Calculated properties

Calculations on monoclinic Ba4Mo2S5O3 (C2/m, no. 12) with SOGGA yield a N(E) within ~0.4 eV of E_F of 0.452 states/eV per atom.